monoclinic SrCaMgSi<sub>2</sub>O<sub>7</sub> (P2<sub>1</sub>, #4) / DD-r²SCANH with spin-orbit coupling / computed band gap E<sub>g</sub> 8.4 eV
rhombohedral Ni<sub>2</sub>ScSbO<sub>6</sub> (R3, #146) / r²SCAN+U+rVV10 / magnetic moment per atom 0.0 μ_B/atom
Sc3Mg4Al (Immm), (001) surface / RPBE / DFT-RPBE adsorption energy E<sub>ads</sub> of H -0.93 eV
monoclinic iridium vanadium oxide IrV<sub>3</sub>O<sub>9</sub> (C2/c, #15) / r²SCAN+U / shear modulus 27 GPa / modulus of elasticity 69 GPa
tetragonal nickel boride Ni<sub>5</sub>B<sub>3</sub> (I4/mcm, #140), (1 0 3) slab, no spin / r²SCAN / surface energy σ 2.3 J m-2
LaPt5Si3 (Cmcm), interstitial H / r²SCAN / binding energy of a single interstitial H atom -0.51 eV / volume change on inserting one H atom 5.0 Å3 / M<sub>tot</sub>(host cell + one H atom) − M<sub>tot</sub>(host cell) 0.00 Bohr magnetons
rhombohedral CaZn(CO<sub>3</sub>)<sub>2</sub> (R-3, #148) / HSE / computed band gap E<sub>g</sub> 6.1 eV
tetragonal iron aluminum germanide FeAlGe (I4mm, #107) / r²SCAN / average volume per atom 13 A^3/atom